Calculations on the recoil ejection of SiF2(OH) from the surface of amorphous SiO2 bearing free OH, reconstructed and then loaded with 5.5 HF per square nanometre (center-of-mass impulse on SiF2(OH) along the outward normal, with its Si atom 1.40 Å below the highest atom and 1 Si-O bond to the substrate, cell area 1.45 nm², T = 0 K) with r2SCAN meta-GGA (remark: a learned potential made the glass) yield a mean Bader charge on the bonded O neighbors before the kick of -1.61 e.